Calculated properties

formula	space group	system	functional	result
Mo₄NbTa₇	I4/mmm	-	r²SCAN	cell volume per atom 17 Å³/atom
HgCa₂NAs	P4/mmm	fixed Ca₂HgNSb cell	r²SCAN	lowest zone-center optical phonon frequency (negative if imaginary) 15.17 cm^-1